## Ag2PdO2 (Immm), (011) surface plane, Ag-terminated, with O beneath
r2SCAN results
outward relaxation of surface Ag atoms relative to the slab center: -0.51 Å

## rock-salt ZrC (Fm-3m), dilute solid solution of silicon
r2SCAN results
remark: it replaces C; with a chemical potential of -1.29 eV for the replaced atom
solution energy E_sol (elemental solute reference): 1.34 eV

## AgC5O3NH4S (C2), (101) surface, ending in O over H, from the bulk band edges
r2SCAN+rVV10 results
VBM depth below vacuum: 5.99 eV

## Ag2V3TeS6 (Pm), neutral S vacancy, 2c position, (x, y, z) = (0.67, 0.33, 0.35), sulfur-rich environment
r2SCAN results
remark: ends as Te on S's site beside a vacancy of Te
E_f (unrelaxed): 2.87 eV
ΔM_net: 0.2 Bohr magnetons